baddeleyite-type HfO2, P-for-Hf substitution (P_Hf), total spin moment of 0 μB in the +1 charge state and 1 μB in the 0 charge state, with a metastable structure in the +1 charge state
functional: DD-r²SCAN
remark: one charge is never the lowest (negative U); the carrier changes its orbital on the way; one vibration describes it poorly; from an extrapolated curve; such barriers missed their lab check, and real ones can be far lower
classical electron-capture energy barrier from the crossing of the configuration-coordinate curves, initial charge +1: 0.13 eV
Marcus activation energy for electron capture by the defect in charge state +1: 0.01 eV

InGaZnO4 in P2/m, Ga on Zn's site next to a vacancy of O, with its cations ordered, on the O site with 3 In + 1 Zn neighbours at a mean 2.12 Å, net spin 0 μB at charge +3 and 1 μB at charge +2
functional: DD-r²SCAN
remark: one charge is never the lowest (negative U); the pair isn't bound at some charges; such barriers missed their lab check, and real ones can be far lower
Eb,p (classical, CC diagram, q = +2 before capture): 0.98 eV

wurtzite GaN in P63mc, Pt on Ga's site, net spin 3 μB at charge 0 and 2 μB at charge -1
functional: HSE
remark: the carrier changes its orbital on the way; from an extrapolated curve; such barriers missed their lab check, and real ones can be far lower
classical electron-capture energy barrier from the crossing of the configuration-coordinate curves, initial charge 0: 0.02 eV

4H-SiC in P63mc, Cl on C's site, on the hexagonal site of C, net spin 1 μB at charge +2 and 0 μB at charge +1
functional: HISS
remark: the spin is unsure; such barriers missed their lab check, and real ones can be far lower
Eb,p (classical, CC diagram, q = +1 before capture): 1.82 eV
ΔEb for h⁺ capture (Marcus), initial charge state +1: 2.40 eV

HfZrO4 in Pc, Cu on Hf's site, net spin 4 μB at charge +1 and 3 μB at charge 0
functional: r²SCAN
remark: one charge is never the lowest (negative U); the same atoms are lower as another defect; the spin is unsure; one charge would lose its carrier to a band; the host also self-traps holes; from an extrapolated curve; such barriers missed their lab check, and real ones can be far lower
Eb,p (classical, CC diagram, q = 0 before capture): 0.21 eV
ΔEb for h⁺ capture (Marcus), initial charge state 0: 0.22 eV

α-Al2O3 in R-3c, Pd on Al's site, net spin 1 μB at charge 0 and 2 μB at charge -1
functional: r²SCAN
remark: the carrier changes its orbital on the way; from an extrapolated curve; such barriers missed their lab check, and real ones can be far lower
Eb,p (classical, CC diagram, q = -1 before capture): 0.60 eV

β-Ga2O3 in C2/m, N on O's site, on the O site with 3 Ga neighbours at a mean 1.91 Å, net spin 1 μB at charge +2 and 0 μB at charge +1, in a metastable form at charge +1
functional: r²SCAN
remark: such barriers missed their lab check, and real ones can be far lower
classical electron-capture energy barrier from the crossing of the configuration-coordinate curves, initial charge +2: 0.02 eV

hexagonal La2O3 in P-3m1, #164, Y-for-La substitution (Y_La), total magnetic moment 0 μB for q = 0 and 1 μB for q = -1
functional: HISS
remark: from an extrapolated curve; such barriers missed their lab check, and real ones can be far lower
classical electron-capture energy barrier from the crossing of the configuration-coordinate curves, initial charge 0: 0.19 eV
Marcus activation energy for electron capture by the defect in charge state 0: 0.20 eV

β-Si3N4 in P63/m, #176, Fe interstitial (Fe_i), total magnetic moment 2 μB for q = -2 and 1 μB for q = -3
functional: r²SCAN
remark: the same atoms are lower as another defect; may be a broken-symmetry spin state; such barriers missed their lab check, and real ones can be far lower
classical electron-capture energy barrier from the crossing of the configuration-coordinate curves, initial charge -2: 0.20 eV
Marcus activation energy for electron capture by the defect in charge state -2: 0.17 eV

Si-I, Sn on a lattice site neighboring Pt on a lattice site (Sn_Si–Pt_Si), total magnetic moment 0 μB for q = +2 and 1 μB for q = +1
functional: HSE
remark: from an extrapolated curve; such barriers missed their lab check, and real ones can be far lower
classical electron-capture energy barrier from the crossing of the configuration-coordinate curves, initial charge +2: 1.73 eV

monoclinic ZrO2 in P21/c, #14, S-for-O substitution (S_O), oxygen site having 3 zirconium neighbours, mean distance 2.09 Å, excess of spin-up over spin-down worth 1 μB at charge +3 and 0 μB at charge +2, charge +2 relaxed to a metastable form
functional: HSE
remark: it has rearranged away from the named sites; one charge is never the lowest (negative U); such barriers missed their lab check, and real ones can be far lower
classical electron-capture energy barrier from the crossing of the configuration-coordinate curves, initial charge +3: 2.17 eV
Marcus activation energy for electron capture by the defect in charge state +3: 2.38 eV

zinc-blende SiGe in F-43m, Co on Si's site, an ordered alloy, net spin 2 μB at charge -1 and 3 μB at charge -2
functional: DD-r²SCAN
remark: from an extrapolated curve; such barriers missed their lab check, and real ones can be far lower
Eb,p (classical, CC diagram, q = -2 before capture): 1.23 eV

cubic InP in F-43m, #216, Ga-for-P substitution (Ga_P), total magnetic moment 2 μB for q = +2 and 3 μB for q = +1
functional: HSE
remark: one charge is never the lowest (negative U); the same atoms are lower as another defect; the spin is unsure; such barriers missed their lab check, and real ones can be far lower
Eb,p (classical, CC diagram, q = +1 before capture): 0.08 eV

CuAu-I ordered InGaAs2, Pt-for-Ga substitution (Pt_Ga), total magnetic moment 1 μB for q = 0 and 0 μB for q = -1
functional: HSE
remark: such barriers missed their lab check, and real ones can be far lower
classical electron-capture energy barrier from the crossing of the configuration-coordinate curves, initial charge 0: 0.00 eV
Marcus activation energy for electron capture by the defect in charge state 0: 0.00 eV
ΔEb for h⁺ capture (Marcus), initial charge state -1: 0.18 eV

Si2N2O in Cmc21, Zn on Si's site, net spin 2 μB at charge 0 and 1 μB at charge -1, in a metastable form at charge -1
functional: HSE
remark: the carrier changes its orbital on the way; from an extrapolated curve; such barriers missed their lab check, and real ones can be far lower
Eb,p (classical, CC diagram, q = -1 before capture): 0.09 eV

alpha-quartz SiO2 in P3221, Y on Si's site, net spin 2 μB at charge +1 and 1 μB at charge 0
functional: r²SCAN
remark: it has rearranged away from the named sites; the same atoms are lower as another defect; from an extrapolated curve; such barriers missed their lab check, and real ones can be far lower
Eb,p (classical, CC diagram, q = 0 before capture): 0.13 eV
ΔEb for h⁺ capture (Marcus), initial charge state 0: 0.15 eV

bixbyite In2O3 in Ia-3, Bi on In's site, on the In site with 6 O neighbours at a mean 2.19 Å, net spin 0 μB at charge +2 and 1 μB at charge +1, in a metastable form at charge +2
functional: DD-r²SCAN
remark: the host also self-traps holes; such barriers missed their lab check, and real ones can be far lower
Eb,p (classical, CC diagram, q = +1 before capture): 0.35 eV

zincblende GaP in F-43m, #216, Ru-for-Ga substitution (Ru_Ga), total magnetic moment 1 μB for q = 0 and 2 μB for q = -1
functional: HISS
remark: the spin is unsure; from an extrapolated curve; such barriers missed their lab check, and real ones can be far lower
classical electron-capture energy barrier from the crossing of the configuration-coordinate curves, initial charge 0: 0.84 eV
Eb,p (classical, CC diagram, q = -1 before capture): 1.89 eV

zircon-type HfSiO4, vacant O site (Va_O), total magnetic moment 0 μB for q = 0 and 1 μB for q = -1
functional: r²SCAN
remark: one charge is never the lowest (negative U); the carrier changes its orbital on the way; from an extrapolated curve; such barriers missed their lab check, and real ones can be far lower
classical electron-capture energy barrier from the crossing of the configuration-coordinate curves, initial charge 0: 0.12 eV
Marcus activation energy for electron capture by the defect in charge state 0: 0.14 eV

wurtzite AlN, vacant Al site neighboring an Y-for-Al substitution (Va_Al–Y_Al), total spin moment of 1 μB in the -2 charge state and 0 μB in the -3 charge state, with a metastable structure in the -3 charge state
functional: HSE
remark: the carrier changes its orbital on the way; such barriers missed their lab check, and real ones can be far lower
classical electron-capture energy barrier from the crossing of the configuration-coordinate curves, initial charge -2: 1.62 eV
Marcus activation energy for electron capture by the defect in charge state -2: 0.71 eV
ΔEb for h⁺ capture (Marcus), initial charge state -3: 0.89 eV

wurtzite ZnO in P63mc, Rh on Zn's site, net spin 2 μB at charge +1 and 3 μB at charge 0
functional: r²SCAN
remark: one vibration describes it poorly; such barriers missed their lab check, and real ones can be far lower
classical electron-capture energy barrier from the crossing of the configuration-coordinate curves, initial charge +1: 0.34 eV